First-principles data

Y8Al3Ge9 (yttrium aluminum germanide) (C2/m, #12) | r²SCAN | mean atoms-in-molecules (AIM) charge on Y: 1.57 e | mean atoms-in-molecules (AIM) charge on Al: 0.53 e | mean atoms-in-molecules (AIM) charge on Ge: -1.57 e
BaHfN2 (barium hafnium nitride) (P4/nmm, #129) | r²SCAN | mean atoms-in-molecules (AIM) charge on Ba: 1.39 e | mean atoms-in-molecules (AIM) charge on Hf: 2.26 e | mean atoms-in-molecules (AIM) charge on N: -1.83 e
Sr6CuRu2O12 (strontium copper ruthenium oxide) (C2/m, #12) | r²SCAN+U | mean atoms-in-molecules (AIM) charge on Sr: 1.60 e | mean atoms-in-molecules (AIM) charge on Cu: 1.25 e | mean atoms-in-molecules (AIM) charge on Ru: 2.07 e | mean atoms-in-molecules (AIM) charge on O: -1.25 e
Rb2LiGaAs2 (rubidium lithium gallium arsenide) (Ibam, #72) | r²SCAN+rVV10 | mean atoms-in-molecules (AIM) charge on Rb: 0.72 e | mean atoms-in-molecules (AIM) charge on Li: 0.87 e | mean atoms-in-molecules (AIM) charge on Ga: 0.62 e | mean atoms-in-molecules (AIM) charge on As: -1.47 e
intermetallic Mg2Ag4In3 (R-3m, #166) | r²SCAN | mean atoms-in-molecules (AIM) charge on Mg: 1.56 e | mean atoms-in-molecules (AIM) charge on Ag: -0.86 e | mean atoms-in-molecules (AIM) charge on In: 0.10 e
MoCuP2 (molybdenum copper phosphide) (P63/mmc, #194) | r²SCAN | mean atoms-in-molecules (AIM) charge on Mo: 0.94 e | mean atoms-in-molecules (AIM) charge on Cu: 0.38 e | mean atoms-in-molecules (AIM) charge on P: -0.66 e
BaFe3As3 (barium iron arsenide) (P21/m, #11) | r²SCAN | mean atoms-in-molecules (AIM) charge on Ba: 1.36 e | mean atoms-in-molecules (AIM) charge on Fe: 0.39 e | mean atoms-in-molecules (AIM) charge on As: -0.85 e
Ta2MnB2 (tantalum manganese boride) (P4/mbm, #127) | r²SCAN | mean atoms-in-molecules (AIM) charge on Ta: 1.34 e | mean atoms-in-molecules (AIM) charge on Mn: 0.02 e | mean atoms-in-molecules (AIM) charge on B: -1.35 e
Cr2MnZn (P4mm) | r²SCAN | mean atoms-in-molecules (AIM) charge on Cr: 0.18 e | mean atoms-in-molecules (AIM) charge on Mn: 0.15 e | mean atoms-in-molecules (AIM) charge on Zn: -0.51 e
ZnScInTe3 (zinc scandium indium telluride) (P21/m, #11) | r²SCAN+rVV10 | mean atoms-in-molecules (AIM) charge on Zn: 0.52 e | mean atoms-in-molecules (AIM) charge on Sc: 1.68 e | mean atoms-in-molecules (AIM) charge on In: 0.58 e | mean atoms-in-molecules (AIM) charge on Te: -0.93 e
NaCrSi2O6 (C2/c) | r²SCAN+U | mean atoms-in-molecules (AIM) charge on Na: 0.89 e | mean atoms-in-molecules (AIM) charge on Cr: 1.95 e | mean atoms-in-molecules (AIM) charge on Si: 3.33 e | mean atoms-in-molecules (AIM) charge on O: -1.58 e
Zr8Sn4CN3 (P-3m1, #164) | r²SCAN | mean atoms-in-molecules (AIM) charge on Zr: 1.53 e | mean atoms-in-molecules (AIM) charge on Sn: -1.02 e | mean atoms-in-molecules (AIM) charge on C: -2.19 e | mean atoms-in-molecules (AIM) charge on N: -1.98 e
Cr3FePd12 (P4/mmm) | r²SCAN | mean atoms-in-molecules (AIM) charge on Cr: 1.02 e | mean atoms-in-molecules (AIM) charge on Fe: 0.87 e | mean atoms-in-molecules (AIM) charge on Pd: -0.33 e
MgVP2O7 (P-1, #2) | r²SCAN+U | mean atoms-in-molecules (AIM) charge on Mg: 1.79 e | mean atoms-in-molecules (AIM) charge on V: 1.59 e | mean atoms-in-molecules (AIM) charge on P: 3.91 e | mean atoms-in-molecules (AIM) charge on O: -1.60 e
intermetallic Zr2Ni3Al5 (Cmc21, #36) | r²SCAN | mean atoms-in-molecules (AIM) charge on Zr: 1.43 e | mean atoms-in-molecules (AIM) charge on Ni: -3.02 e | mean atoms-in-molecules (AIM) charge on Al: 1.24 e
NiRh3B3 (nickel rhodium boride) (R-3, #148) | r²SCAN | mean atoms-in-molecules (AIM) charge on Ni: 0.21 e | mean atoms-in-molecules (AIM) charge on Rh: -0.13 e | mean atoms-in-molecules (AIM) charge on B: 0.06 e
intermetallic WCrRh6 (P4/mmm, #123) | r²SCAN | mean atoms-in-molecules (AIM) charge on W: 1.13 e | mean atoms-in-molecules (AIM) charge on Cr: 1.02 e | mean atoms-in-molecules (AIM) charge on Rh: -0.36 e
La6Si7Br3 (Pmmn, #59) | r²SCAN | mean atoms-in-molecules (AIM) charge on La: 1.50 e | mean atoms-in-molecules (AIM) charge on Si: -0.95 e | mean atoms-in-molecules (AIM) charge on Br: -0.78 e
CaZnGa3 (I4mm) | r²SCAN | mean atoms-in-molecules (AIM) charge on Ca: 1.39 e | mean atoms-in-molecules (AIM) charge on Zn: -0.38 e | mean atoms-in-molecules (AIM) charge on Ga: -0.34 e
RbAgHfTe3 (rubidium silver hafnium telluride) (P21/m, #11) | r²SCAN+rVV10 | mean atoms-in-molecules (AIM) charge on Rb: 0.79 e | mean atoms-in-molecules (AIM) charge on Ag: 0.05 e | mean atoms-in-molecules (AIM) charge on Hf: 1.86 e | mean atoms-in-molecules (AIM) charge on Te: -0.90 e
TlPrMo2O8 (thallium praseodymium molybdenum oxide) (Pbcn, #60) | r²SCAN | mean atoms-in-molecules (AIM) charge on Tl: 0.88 e | mean atoms-in-molecules (AIM) charge on Pr: 2.34 e | mean atoms-in-molecules (AIM) charge on Mo: 2.73 e | mean atoms-in-molecules (AIM) charge on O: -1.08 e
intermetallic V4GaSn (P4/mmm, #123) | r²SCAN | mean atoms-in-molecules (AIM) charge on V: 0.37 e | mean atoms-in-molecules (AIM) charge on Ga: -0.74 e | mean atoms-in-molecules (AIM) charge on Sn: -0.72 e
Cs2Ni3VF12 (cesium nickel vanadium fluoride) (R-3m, #166) | r²SCAN+U | mean atoms-in-molecules (AIM) charge on Cs: 0.95 e | mean atoms-in-molecules (AIM) charge on Ni: 1.51 e | mean atoms-in-molecules (AIM) charge on V: 2.44 e | mean atoms-in-molecules (AIM) charge on F: -0.74 e
intermetallic Mg5AgGa2 (Pbam, #55) | r²SCAN | mean atoms-in-molecules (AIM) charge on Mg: 1.45 e | mean atoms-in-molecules (AIM) charge on Ag: -2.44 e | mean atoms-in-molecules (AIM) charge on Ga: -2.41 e
Fr2Hg3I8 (francium mercury iodide) (Cm, #8) | r²SCAN+rVV10 | mean atoms-in-molecules (AIM) charge on Fr: 0.84 e | mean atoms-in-molecules (AIM) charge on Hg: 0.41 e | mean atoms-in-molecules (AIM) charge on I: -0.36 e
intermetallic Ca3Zn2In (P4/mmm, #123) | r²SCAN | mean atoms-in-molecules (AIM) charge on Ca: 1.30 e | mean atoms-in-molecules (AIM) charge on Zn: -1.30 e | mean atoms-in-molecules (AIM) charge on In: -1.30 e
Tl5PS4Cl2 (Amm2, #38) | r²SCAN+rVV10 | mean atoms-in-molecules (AIM) charge on Tl: 0.65 e | mean atoms-in-molecules (AIM) charge on P: 1.55 e | mean atoms-in-molecules (AIM) charge on S: -0.84 e | mean atoms-in-molecules (AIM) charge on Cl: -0.71 e
intermetallic Ca2AgZn6 (Fm-3m, #225) | r²SCAN | mean atoms-in-molecules (AIM) charge on Ca: 1.38 e | mean atoms-in-molecules (AIM) charge on Ag: -0.67 e | mean atoms-in-molecules (AIM) charge on Zn: -0.35 e
U2V2O11 (uranium vanadium oxide) (P21/c, #14) | r²SCAN | mean atoms-in-molecules (AIM) charge on U: 3.08 e | mean atoms-in-molecules (AIM) charge on V: 2.29 e | mean atoms-in-molecules (AIM) charge on O: -0.98 e
PtSb2 (platinum antimonide) (Pnnm, #58) | r²SCAN | mean atoms-in-molecules (AIM) charge on Pt: -0.90 e | mean atoms-in-molecules (AIM) charge on Sb: 0.45 e
RbLaHgS3 (rubidium lanthanum mercury sulfide) (Cmcm, #63) | r²SCAN+rVV10 | mean atoms-in-molecules (AIM) charge on Rb: 0.84 e | mean atoms-in-molecules (AIM) charge on La: 1.92 e | mean atoms-in-molecules (AIM) charge on Hg: 0.37 e | mean atoms-in-molecules (AIM) charge on S: -1.04 e
Pd2Se3 (palladium selenide) (Pbcn, #60) | r²SCAN | mean atoms-in-molecules (AIM) charge on Pd: 0.26 e | mean atoms-in-molecules (AIM) charge on Se: -0.18 e